DFT results

| crystal | system | functional | remark | result |
|---|---|---|---|---|
| a-SiO2 | reaction Si-O + HCl → Si-Cl + H-O of one molecule with one Si-O bond, at the saddle point, for one site chosen for a low-lying TS (bond length 1.63 Å, attacked Si neighbors: 4 O, leaving O neighbors: 2 Si, Si–O–Si angle: 122°) | r²SCAN+rVV10 | a learned potential made the glass; the highest of 2 saddles | q_Bader(attacked Si) 3.20 e; partial charge (Bader) on the leaving O -1.55 e; partial charge (Bader) on the molecule's Cl -0.71 e; QTAIM charge of the transferred H atom 0.66 e |
| silicon (amorphous, hydrogenated, 10 at.% H, cell formula H12Si108) | reaction Si-Si + HF → Si-F + H-Si of one molecule with one Si-Si bond, at one 2.36 Å bond picked as typical, with the attacked Si bonded to 4 Si, and the leaving Si to 4 Si at angles of 88°, 102° and 111° to the bond, with the molecule beside it, before it reacts | r²SCAN+rVV10 | a learned potential made the glass | q_Bader(attacked Si) -0.23 e; partial charge (Bader) on the leaving Si 0.05 e; partial charge (Bader) on the molecule's F -0.82 e; QTAIM charge of the transferred H atom 0.64 e |
| porous organosilicate glass (SiCOH) with two methyl groups to three Si (modelled as Si27C18O45H54) | reaction Si-O + HCl → Si-Cl + H-O of one molecule with one Si-O bond, at one 1.62 Å bond picked as typical, with the attacked Si bonded to 3 O and 1 C, and the leaving O to 2 Si at an angle of 150° to the bond, before the molecule comes | r²SCAN+rVV10 | the glass is a bond-switching model | q_Bader(attacked Si) 3.16 e; partial charge (Bader) on the leaving O -1.64 e |
| Si22C22O33H66 supercell representing low-k OSG (SiCOH) with one terminal methyl per Si | reaction Si-O + HF → Si-F + H-O of one molecule with one Si-O bond, at one 1.63 Å bond picked for a low product, with the attacked Si bonded to 3 O and 1 C, and the leaving O to 2 Si at an angle of 135° to the bond, before the molecule comes | r²SCAN+rVV10 | the glass is a bond-switching model | q_Bader(attacked Si) 3.15 e; partial charge (Bader) on the leaving O -1.64 e |
| fluorosilicate glass (SiOF) with 7% F (modelled as Si36F8O68) | reaction Si-F + HF → Si-F + HF of one molecule with one Si-F bond, at one 1.59 Å bond picked as typical, with the attacked Si bonded to 1 F and 3 O, and the leaving F to 1 Si, before the molecule comes | r²SCAN+rVV10 | the glass is a bond-switching model | q_Bader(attacked Si) 3.28 e; partial charge (Bader) on the leaving F -0.85 e |
| hydrogenated amorphous silicon carbide (SiC:H) with 42% H (modelled as Si40C44H60) | reaction Si-Si + HF → Si-F + H-Si of one molecule with one Si-Si bond, at one 2.48 Å bond picked as typical, with the attacked Si bonded to 3 C and 1 Si, and the leaving Si to 3 C and 1 Si at angles of 99°, 107° and 110° to the bond, with the molecule beside it, before it reacts | r²SCAN+rVV10 | the glass is a bond-switching model | q_Bader(attacked Si) 1.84 e; partial charge (Bader) on the leaving Si 2.17 e; partial charge (Bader) on the molecule's F -0.80 e; QTAIM charge of the transferred H atom 0.70 e |
| amorphous Si36O75H6 cell representing SiO2 with one OH per six silicon atoms | reaction Si-O + HF → Si-F + H-O of one molecule with one Si-O bond, at one 1.62 Å bond picked for a low product, with the attacked Si bonded to 4 O, and the leaving O to 2 Si at an angle of 138° to the bond, in the product | r²SCAN+rVV10 | the glass is a bond-switching model | q_Bader(attacked Si) 3.28 e; partial charge (Bader) on the leaving O -1.46 e; partial charge (Bader) on the molecule's F -0.85 e; QTAIM charge of the transferred H atom 0.65 e |
| amorphous Si36N22C28H54 (SiCN:H, [H] = 39 at.%) | reaction Si-C + HCl → Si-Cl + H-C of one molecule with one Si-C bond, cleavage product of one typical scissile bond (1.87 Å), from attack at Si bearing 1 N and 3 C, leaving-group C attached to 2 H and 2 Si at 105°, 113° and 117° to the original bond | r²SCAN+rVV10 | the glass is a bond-switching model | q_Bader(attacked Si) 2.85 e; partial charge (Bader) on the leaving C -0.73 e; partial charge (Bader) on the molecule's Cl -0.77 e; QTAIM charge of the transferred H atom -0.03 e |
| amorphous SiOCN with 11 at.% H (Si40O40N18C10H14 model) | reaction Si-C + NH3 → Si-NH2 + H-C of one molecule with one Si-C bond, at one 1.98 Å bond picked for a low transition state and for a low product, with the attacked Si bonded to 2 O, 1 N and 1 C, and the leaving C to 2 H and 2 Si at angles of 97°, 109° and 140° to the bond, with the molecule beside it, before it reacts | r²SCAN+rVV10 | the glass is a bond-switching model; other bonds change too | q_Bader(attacked Si) 3.02 e; partial charge (Bader) on the leaving C -1.32 e; partial charge (Bader) on the molecule's N -1.39 e; QTAIM charge of the transferred H atom 0.47 e |
| hydrogenated amorphous silicon nitride (SiN:H) with 20% H (modelled as Si44N62H26) | reaction Si-N + HBr → Si-Br + H-N of one molecule with one Si-N bond, at one 1.74 Å bond picked as typical, with the attacked Si bonded to 4 N, and the leaving N to 3 Si at angles of 116° and 126° to the bond, before the molecule comes | r²SCAN+rVV10 | the glass is a bond-switching model | q_Bader(attacked Si) 3.12 e; partial charge (Bader) on the leaving N -2.33 e |
| Si42C10O64 model of amorphous silicon oxycarbide containing 9 at.% carbon and no hydrogen | reaction Si-O + H2O → Si-OH + H-O of one molecule with one Si-O bond, at the TS for cleavage of one typical Si–O bond (length 1.63 Å, Si–O–Si angle 134°, Si center bound to 4 O, departing O to 2 Si) | r²SCAN+rVV10 | the glass is a bond-switching model; the attacked bond doesn't fully break | q_Bader(attacked Si) 3.25 e; partial charge (Bader) on the leaving O -1.55 e; partial charge (Bader) on the molecule's O -1.38 e; QTAIM charge of the transferred H atom 0.65 e |
| amorphous Si2N2O | reaction Si-N + H2O → Si-OH + H-N of one molecule with one Si-N bond, at one 1.75 Å bond picked as typical, with the attacked Si bonded to 1 O and 3 N, and the leaving N to 3 Si at angles of 87° and 134° to the bond, before the molecule comes | r²SCAN+rVV10 | a learned potential made the glass | q_Bader(attacked Si) 3.13 e; partial charge (Bader) on the leaving N -2.26 e |